Computed values

a Si vacancy near the interface of SiO2 on the polar faces of 4H-SiC, 0.7 Å into the 4H-SiC from interface 1, the Si face, (0001), of 4H-SiC against SiO2, at a site bonded to 3 C + 1 O
functional: r²SCAN
remark: one site in one model; a metastable level in HSE06; includes a wider rearrangement of the stack; its rebonding leaves an atom further out short of a bond; not converged with the cell's size; a broken-symmetry spin state; the same calculation in HSE06 missed its lab check
Fermi level above the 4H-SiC VBM at which charge states -1 and -2 have equal formation energy: 1.67 eV